Calculated properties

According to r2SCAN, TlNaSe2 (R-3m) has a density ρ of 6.29 g/cm^3, an energy relative to competing phases of 37 meV/atom and a cohesive energy E_c of 2.71 eV atom⁻¹.

At the r2SCAN level, KInO2 (R-3m) shows a density ρ of 5.33 g/cm^3, an energy relative to competing phases of -117 meV/atom and a cohesive energy E_c of 4.05 eV atom⁻¹.